First-principles data

r²SCAN predicts that LaSnScTiO6 [F-43m] (remark: doubtful) has a hole mass (harmonic mean over directions) of 0.898 m_e.

GFN1-xTB (tight binding) predicts that a sheet of TiPt2S2Se4 (-1% uniaxial strain along a shortest lattice vector) has a hole mass (harmonic mean over directions) of 0.720 m_e, an energy relative to the unstrained cell of 0.490 meV/atom and a uniaxial stress, positive in tension of -0.415 N/m.

mBJ gives MgIr2O4 [Fd-3m] (+1% biaxial strain in the (001) plane) (remark: doubtful) a hole mass (harmonic mean over directions) of 6.223 m_e.

LDA gives SrYGaO4 [I4mm] (at 12 GPa) (remark: doubtful: the k-points may have missed a band edge, or a crossing of bands) a hole mass (harmonic mean over directions) of 1.789 m_e.

GGA-PBEsol predicts that In3Ga2AlP6 [P3m1] has a hole mass (harmonic mean over directions) of 0.253 m_e, a shear modulus (Hill average) of 38.13 GPa, a Young's modulus (Hill average) of 97.64 GPa, an elastic constant C11 of 127.5 GPa and an elastic constant C12 of 50.37 GPa.

rev-vdW-DF2 predicts that CsGeBrI2 [P4/mmm] has a hole mass (harmonic mean over directions) of 0.049 m_e, a shear modulus (Hill average) of 12.58 GPa, a Young's modulus (Hill average) of 31.59 GPa, an elastic constant C11 of 46.97 GPa and an elastic constant C12 of 6.40 GPa.

LDA predicts that CuAu-ordered GaAlN2 [P-4m2] has a hole mass (harmonic mean over directions) of 0.514 m_e.

r²SCAN predicts that rutile GeO2 [P4_2/mnm] (remark: doubtful) has a hole mass (harmonic mean over directions) of 1.291 m_e.

LDA predicts that Cd3In2GeO8 [Cm] (remark: doubtful: the gap is so narrow that the bands may be inverted) has a hole mass (harmonic mean over directions) of 4.121 m_e.

r2SCAN+D3(BJ) gives AlB2N2P [P-6m2] (remark: doubtful: the gap is so narrow that the bands may be inverted) a hole mass (harmonic mean over directions) of 0.090 m_e.

LDA predicts that ZrSi5N8 [I-4] (-1.5% biaxial strain in the (001) plane) (remark: doubtful) has a hole mass (harmonic mean over directions) of 2.314 m_e.

PBE+D3(BJ) gives In4Te2SeS [P3m1] (-1.5% biaxial strain in the (0001) plane) a hole mass (harmonic mean over directions) of 0.211 m_e, an energy relative to the unstrained cell of 3.049 meV/atom and a mean in-plane stress, positive in tension of -1.048 GPa.

r²SCAN gives MnSiO3 [R3c] (at 2.5 GPa) (remark: doubtful) a hole mass (harmonic mean over directions) of 4.807 m_e.

LDA gives InYAl2N4 [Pmm2] a hole mass (harmonic mean over directions) of 0.208 m_e.

r²SCAN gives InGa3Al2N6 [Pm] (-1% uniaxial strain along [010]) (remark: doubtful) a hole mass (harmonic mean over directions) of 0.566 m_e.

PBEsol+D3 predicts that Sb2SSeI2 [Pmn21] (+5.4% shear strain between [100] and [001]) (remark: doubtful) has a hole mass (harmonic mean over directions) of 1.025 m_e.

GGA-PBE gives MgZnSi2O6 [C2/c] (remark: doubtful) a hole mass (harmonic mean over directions) of 5.834 m_e.

GFN1-xTB (tight binding) gives open-framework Si (Si24) (+1.5% biaxial strain in the (100) plane) a hole mass (harmonic mean over directions) of 0.455 m_e, an energy relative to the unstrained cell of 4.976 meV/atom and a mean in-plane stress, positive in tension of 2.180 GPa. In experiments on unstrained Si (phase not stated), the hole mass is 0.16 m_e (lowest hole mass).

LDA gives Cd6ZnS7 [I-4m2] (-1% biaxial strain in the (110) plane) a hole mass (harmonic mean over directions) of 0.267 m_e, an energy relative to the unstrained cell of 0.958 meV/atom and a mean in-plane stress, positive in tension of -0.585 GPa.

GGA-PBEsol predicts that Ca3SnTi2O9 [Cmmm] has a hole mass (harmonic mean over directions) of 1.201 m_e.

GGA-PBEsol gives Lu2S3 [R-3c] (-2% uniaxial strain along [11-20]) a hole mass (harmonic mean over directions) of 0.519 m_e, an energy relative to the unstrained cell of 2.070 meV/atom and a uniaxial stress, positive in tension of -1.353 GPa.

GGA-PBE gives B6As [R-3m] (remark: doubtful) a hole mass (harmonic mean over directions) of 0.636 m_e.

GGA-PBEsol predicts that SrMg2P2 [P-3m1] has a hole mass (harmonic mean over directions) of 0.332 m_e.

optB88-vdW gives HgZrCO [P3m1] (remark: doubtful: the gap is so narrow that the bands may be inverted) a hole mass (harmonic mean over directions) of 1.369 m_e.